DFT results

We ran RPBE at r2SCAN's lattice on N on As's site next to Zn on Ga's site in zinc-blende GaAs (space group F-43m) (charge -1, C3v symmetry) and found that its average N–Ga bond length (3 bonds of the defect N, 64-site supercell, single k-point) is 2.036 Å.